DFT results

[r2SCAN+U] gaudefroyite (Ca₄Mn₃O₃(BO₃)₃(CO₃)): effective density of valence states at 300 K = 1.9e+20 per cm³, distance to the next valence band of its spin = 0.00 eV, distance to the valence top of the other spin = 1.77 eV
[r2SCAN+U] nickelblödite (Na₂Ni(SO₄)₂·4H₂O): effective density of valence states at 300 K = 7.2e+20 per cm³, distance to the next valence band of its spin = 0.00 eV, distance to the valence top of the other spin = 0.07 eV
[r²SCAN] Na3LiCuTeO6 in C2: effective density of valence states at 300 K = 6.1e+20 per cm³, distance to the next valence band of its spin = 0.80 eV, distance to the valence top of the other spin = 0.40 eV
[r2SCAN+U] BaAg₂MnV₂O₈ in P3̄, trigonal: effective density of valence states at 300 K = 8.9e+20 per cm³, distance to the next valence band of its spin = 0.00 eV, distance to the valence top of the other spin = 0.69 eV
[r2SCAN+U] Co₂PaO₄ (cobalt protactinium oxide) in Imma, orthorhombic: effective density of valence states at 300 K = 2.6e+20 per cm³, distance to the next valence band of its spin = 0.03 eV, distance to the valence top of the other spin = 0.90 eV
[r2SCAN+rVV10] C₁₈H₂₆CuN₄O₄ in P1̄, triclinic: effective density of valence states at 300 K = 6.8e+20 per cm³, distance to the next valence band of its spin = 0.28 eV, distance to the valence top of the other spin = 0.32 eV
[r²SCAN] LiCu₂PdCl₆ (lithium copper palladium chloride) in P1, triclinic: effective density of valence states at 300 K = 5.4e+20 per cm³, distance to the next valence band of its spin = 0.10 eV, distance to the valence top of the other spin = 0.30 eV
[r2SCAN+U+rVV10] Na₂TlTiCl₆ (sodium thallium titanium chloride) in P1, triclinic: effective density of valence states at 300 K = 9e+19 per cm³, distance to the next valence band of its spin = 1.20 eV, distance to the valence top of the other spin = 1.17 eV
[r2SCAN+U] RbMnHP₃O₁₀ in C2/c, monoclinic: effective density of valence states at 300 K = 1.5e+20 per cm³, distance to the next valence band of its spin = 0.11 eV, distance to the valence top of the other spin = 0.96 eV
[r2SCAN+U] Co₃Mn₂Cr₃O₁₆ (cobalt manganese chromium oxide) in Cm, monoclinic: effective density of valence states at 300 K = 8.7e+19 per cm³, distance to the next valence band of its spin = 0.22 eV, distance to the valence top of the other spin = 0.62 eV
[r2SCAN+U+rVV10] Zn2MnBr8 in C2/m: effective density of valence states at 300 K = 6.7e+19 per cm³, distance to the next valence band of its spin = 0.01 eV, distance to the valence top of the other spin = 0.15 eV
[r2SCAN+rVV10] Fr₂EuBr₄ (francium europium bromide) in I4/mmm, tetragonal: effective density of valence states at 300 K = 1.8e+21 per cm³, distance to the next valence band of its spin = 0.00 eV
[r²SCAN] NaEu(CO₃)₂ in Pmc2₁, orthorhombic: effective density of valence states at 300 K = 3.4e+20 per cm³, distance to the next valence band of its spin = 0.00 eV, distance to the valence top of the other spin = 0.28 eV
[r2SCAN+U+rVV10] C₁₄H₂₈CoN₂O₁₂ in P1̄, triclinic: effective density of valence states at 300 K = 3.8e+20 per cm³, distance to the next valence band of its spin = 0.48 eV, distance to the valence top of the other spin = 0.12 eV
[r2SCAN+U] Mg₂VWO₆ (magnesium vanadium tungsten oxide) in P1, triclinic: effective density of valence states at 300 K = 1.2e+20 per cm³, distance to the next valence band of its spin = 0.50 eV, distance to the valence top of the other spin = 2.74 eV
[r²SCAN] Na2BrF8 in C2/m: effective density of valence states at 300 K = 1.9e+21 per cm³, distance to the next valence band of its spin = 0.00 eV, distance to the valence top of the other spin = 0.00 eV